DFT results

Task: estimate the r2SCAN result for Mg2MnN3 (magnesium manganese nitride) (Cmc21, #36).
Answer: formation energy -0.72 eV per atom

Task: estimate the r2SCAN result for Y2Ga3Sn3 (Pmmm).
Answer: interband ε2 (3 eV) 13 and interband ε2 (5 eV) 6.6

Task: estimate the r2SCAN+rVV10 result for TlTaI6 (C2/c).
Answer: electrons per atom (filled shells, Tl 6s) 2.0, band centre from the valence band top (filled shells, Tl 6s) -4.19 eV, electrons per atom (filled shells, Tl 6p) 1.0, electrons per atom (filled shells, Ta 5d) 3.6, electrons per atom (filled shells, I 5p) 5.2 and band centre from the valence band top (filled shells, I 5p) -1.82 eV

Task: estimate the r2SCAN with spin–orbit coupling result for Fr5AuO2Te (P4/mmm, #123).
Answer: valence spin splitting 0.00 meV, valence spin splitting coefficient α 0.00 eV Å, conduction spin splitting 0.00 meV and conduction spin splitting coefficient α 0.00 eV Å